Computed values

| Crystal | System | Method | Remark | Result |
|---|---|---|---|---|
| initially bare Si(100), with buckled dimers (p(2×2)), after adding 13.5 F per nm² | one impact of a neutral 25 eV Ar atom, incident along the normal, on a line that passes 1.99 Å from F 0.9 Å above the top and 1.23 Å from F 0.2 Å below the top, slab at 0 K, at the moment of the greatest force on the projectile | r²SCAN molecular dynamics | one trajectory, not a mean | force felt by the impacting particle 15.5 eV/Å; d(projectile–nearest F) 1.77 Å; vertical distance of the projectile below the host's top atom (negative above it) -0.70 Å; kinetic energy (KE) of the impinging particle 16.41 eV |
| adsorbate-free W(100) | one impact of a neutral 25 eV He atom, incident along the normal, on a line that passes 0.81 Å from W at the top and 1.67 Å from W 1.5 Å below the top, slab at 0 K, at the moment of the greatest force on the projectile | r²SCAN molecular dynamics | one trajectory, not a mean | force felt by the impacting particle 69.6 eV/Å; d(projectile–nearest W) 1.06 Å; vertical distance of the projectile below the host's top atom (negative above it) 0.79 Å; kinetic energy (KE) of the impinging particle 0.29 eV |
| amorphous SiO2 with 1.4 free OH groups per nm² | one impact of a neutral 35 eV Ar atom, incident along the normal, aimed at a point 0.1 Å from the highest Si atom, on a line that passes 1.28 Å from O at the top and 1.96 Å from H 0.1 Å above the top, slab at 0 K, at the moment of the greatest force on the projectile | r²SCAN molecular dynamics | one trajectory, not a mean; a learned potential made the glass | force felt by the impacting particle 49.4 eV/Å; d(projectile–nearest Si) 1.50 Å; vertical distance of the projectile below the host's top atom (negative above it) -0.40 Å; kinetic energy (KE) of the impinging particle 9.16 eV |
| adsorbate-free Pt(111) | one impact of a neutral 6.8 eV Xe atom, 30° off-normal incidence, aimed along a line 1.76 Å from one top-layer Pt atom and 1.02 Å from another, substrate temperature 0 K, at the instant of maximum force on the projectile | r²SCAN molecular dynamics | one trajectory, not a mean | force felt by the impacting particle 9.2 eV/Å; d(projectile–nearest Pt) 2.23 Å; vertical distance of the projectile below the host's top atom (negative above it) -1.92 Å; kinetic energy (KE) of the impinging particle 3.85 eV |
| graphite(0001) | one impact of a neutral 5 eV Ar atom, incident at 45° from the normal, on a line that passes 1.90 Å from C at the top and 1.47 Å from C at the top, slab at 0 K, at the moment of the greatest force on the projectile | r²SCAN molecular dynamics | one trajectory, not a mean | force felt by the impacting particle 5.0 eV/Å; d(projectile–nearest C) 2.46 Å; vertical distance of the projectile below the host's top atom (negative above it) -2.05 Å |
| clean MgO(100) | one impact of a neutral 35 eV Ar atom, incident along the normal, on a line that passes 1.09 Å from O at the top and 1.11 Å from Mg at the top, slab at 0 K, at the moment of the greatest force on the projectile | r²SCAN molecular dynamics | one trajectory, not a mean | force felt by the impacting particle 34.0 eV/Å; d(projectile–nearest Mg) 1.60 Å; vertical distance of the projectile below the host's top atom (negative above it) -0.96 Å |
| Si0.5Ge0.5(100)-(2×1), with one Cl on each dimer atom | one impact of a neutral 25 eV Ar atom, incident along the normal, aimed at a point 0.1 Å from the middle of the widest gap between the top atoms, on a line that passes 1.85 Å from Ge 1.2 Å below the top and 0.23 Å from Ge 2.5 Å below the top, slab at 0 K, at the moment of the greatest force on the projectile | r²SCAN molecular dynamics | one trajectory, not a mean | force felt by the impacting particle 37.2 eV/Å; d(projectile–nearest Ge) 1.60 Å; vertical distance of the projectile below the host's top atom (negative above it) 1.09 Å; kinetic energy (KE) of the impinging particle 3.41 eV |
| adsorbate-free Cu(111) | one impact of a neutral 50 eV Ar atom, at normal incidence, aiming point 0.1 Å from the highest Cu atom, line of incidence 0.10 Å from surface Cu and 1.36 Å from Cu at a depth of 2.1 Å, substrate at 0 K, when the force on the projectile peaks | r²SCAN molecular dynamics | one trajectory, not a mean | force felt by the impacting particle 134.2 eV/Å; d(projectile–nearest Cu) 1.23 Å; vertical distance of the projectile below the host's top atom (negative above it) -1.09 Å; kinetic energy (KE) of the impinging particle 4.74 eV |
| adsorbate-free Mo(110) | one impact of a neutral 25 eV Cl atom, incident along the normal, on a line that passes 0.87 Å from Mo at the top and 0.84 Å from Mo 2.1 Å below the top, slab at 0 K, at the moment of the greatest force on the projectile | r²SCAN molecular dynamics | one trajectory, not a mean | force felt by the impacting particle 60.8 eV/Å; d(projectile–nearest Mo) 1.52 Å; vertical distance of the projectile below the host's top atom (negative above it) -1.10 Å; kinetic energy (KE) of the impinging particle 10.80 eV |
| bare m-HfO2(-111) surface | one impact of a neutral 50 eV Ar atom, incident along the normal, aimed at a point 0.1 Å from the middle of the widest gap between the top atoms, on a line that passes 0.30 Å from O 2.0 Å below the top and 1.78 Å from Hf 1.5 Å below the top, slab at 0 K, at the moment of the greatest force on the projectile | r²SCAN molecular dynamics | one trajectory, not a mean | force felt by the impacting particle 36.1 eV/Å; d(projectile–nearest O) 1.42 Å; vertical distance of the projectile below the host's top atom (negative above it) 0.91 Å; kinetic energy (KE) of the impinging particle 20.81 eV |